With DFT-PBEsol, we obtain for a neutral interstitial hydrogen atom in rock-salt europium(II) oxide (32-atom cell) a net spin moment of the cell of 110 μB and a largest spin moment on one atom of 6.457 μB.

With rVV10, we obtain for a neutral vacant carbon site (site 7 of 8) in monoclinic HfSi7C8 [Pm, monoclinic] (32-atom cell) (remark: doubtful: the moment doesn't fit the electron count, so bands are partly filled on this k-mesh) a net spin moment of the cell of 0.620 μB and a largest spin moment on one atom of 0.098 μB.

With DFT-HSE06, we obtain for a neutral vacant arsenic site in rhombohedral InGaAsSb [R3m, rhombohedral] (28-atom cell) a net spin moment of the cell of 1 μB and a largest spin moment on one atom of 0.061 μB.

With DFT-PBE, we obtain for a substitutional silver impurity at the magnesium site in tetragonal magnesium zinc oxide (MgZnO2) [P-4m2, tetragonal] (1 in 8) a net spin moment of the cell of 1 μB and a largest spin moment on one atom of 0.290 μB.